{"compound": "bismuth niobate (BiNbO4)", "space_group": "C2, no. 5", "method": "DD-r2SCANH", "photon energy at which the absorption coefficient reaches 10 μm⁻¹ [eV]": 5.519, "spectral reflectance at 589 nm [%]": 13.58, "refractive index at 589 nm": 2.167, "imaginary refractive index (589 nm)": 0.000, "refractive index at 193 nm": 3.194, "imaginary refractive index (193 nm)": 1.000}
{"compound": "Hg3Se2Te", "space_group": "C2", "method": "evGW0@PBEsol", "computed E_gap [eV]": 0.88}
{"compound": "AgAu3Zn2", "space_group": "P4/mmm, no. 123", "method": "DFT (LDA)", "remark": "without LO-TO splitting", "maximum zone-center phonon frequency (no LO-TO splitting) [cm⁻¹]": 191}
{"compound": "Y2Sc2As3S", "space_group": "Cmmm", "method": "DFT-HSE06", "V/N [Å3/atom]": 21.9}